DFT results

(As2)(As4S4) [P-4m2], (201) surface
functional: r²SCAN+rVV10
remark: perhaps lowered by a distortion
surface energy σ: 0.10 J m⁻²